Compound & Space group & Method & Result \\
\hline
Y3ScSi2 & Immm & r2SCAN & theoretical band gap 0.00 eV \\
LaZnIn & P63/mmc & r2SCAN & net moment 0.00 μB/atom \\
cubic antiperovskite Ca3SnN & - & r2SCAN & shear modulus 38.9 GPa; Young's modulus 95.4 GPa; Poisson ratio 0.23; density 3.60 g/cm³; hydrostatic bulk modulus 58.0 GPa; universal anisotropy index 0.30 \\
MgZn7O8 & P3m1 & r2SCAN & mean Bader charge (Mg) 1.74 e; mean Bader charge (Zn) 1.28 e; mean Bader charge (O) -1.34 e \\
diopside-type CaMgGe2O6 & - & r2SCAN & elastic constant (C46) 8.3 GPa \\
C8H5BrN2S & P-1 & r2SCAN with spin–orbit coupling & valence spin splitting 0.00 meV; valence spin splitting coefficient α 0.00 eV Å; conduction spin splitting 0.00 meV; conduction spin splitting coefficient α 0.00 eV Å \\
CePtGa & Pnma & r2SCAN & states at the Fermi level per eV per atom of its element (Ce 5d) 0.51; states at the Fermi level per eV per atom of its element (Ce 4f) 1.68; states at the Fermi level per eV per atom of its element (Pt 5d) 0.14; states at the Fermi level per eV per atom of its element (Ga 4s) 0.035; states at the Fermi level per eV per atom of its element (Ga 4p) 0.43 \\
RbRe3Br10 & C2/m & r2SCAN+rVV10 & volume 29.1 Å³/atom \\
Ba2Zn3InGe4 & P-4m2 & r2SCAN & plasma frequency 4.58 eV; rms Fermi velocity 9.36 ×10⁵ m/s; resistivity times mean free path 25.8 ×10⁻¹⁶ Ω m²; lowest plasma frequency 0.89 eV; highest plasma frequency 5.57 eV; resistivity times mean free path along best axis 17.7 ×10⁻¹⁶ Ω m² \\
RbSbClF3 & P-1 & r2SCAN & hole mass (at 12° from b) 3.3 m_e; hole mass (at 23° from the normal to the bc plane) 7.7 m_e; hole mass (at 4° from the normal to the ab plane) 17 m_e \\
TlLa(SeO3)2 & C2/c & r2SCAN & hole mass (at 2° from a) 2.3 m_e; hole mass (along b) 3.1 m_e; hole mass (at 2° from the normal to the ab plane) 32 m_e \\
Ni2FeGa & Fm-3m & r2SCAN & site moments (Ni) 0.39 μB; site moments (Fe) 3.09 μB \\